DFT results

DFT (PBEsol) gives NbTiO4 in #123 a density of states within about 0.2 eV of the Fermi level of 0.617 states/eV per atom, a spin polarisation near the Fermi level of 91.58 % and a largest spin moment on one atom of 0.376 μB.